Computed values

With PBE, we obtain for the Al-Co-Pt-Ni compound AlCoPtNi [Pmmm, no. 47] (+1% uniaxial strain parallel to [001]) a calculated electronic band gap of 0.00 eV.
Calculations on the strontium titanium oxide SrTiO3 [P63/mmc, no. 194] (+1% uniaxial strain parallel to [1-100]) with HSE06 yield a calculated electronic band gap of 3.34 eV. When unstrained SrTiO3 (cubic perovskite, Pm-3m) is measured, the band gap is 3.25 eV.
With HSE06, we obtain for Cd4SSe2Te [P3m1, no. 156] (-1% equibiaxial strain in (0001)) a calculated electronic band gap of 0.58 eV.
Calculations on Al3BN4 [P-43m, no. 215] with r2SCAN+D4 yield a calculated electronic band gap of 3.98 eV.
Calculations on Ga2Cu [P-3m1] with MS2 yield a calculated electronic band gap of 0.00 eV.
With r2SCAN+SOC, we obtain for a two-dimensional crystal of WSeTe a calculated electronic band gap of 1.12 eV.
With optB88-vdW, we obtain for the Fe-Co-Ni compound Fe3Co3Ni2 [Pmmm, no. 47] a calculated electronic band gap of 0.00 eV.
With PBE+D3(BJ), we obtain for Zn3Cs2N2Se [P6/mmm, no. 191] (at the lattice parameters of Cs2Zn3N2S) a calculated electronic band gap of 0.36 eV.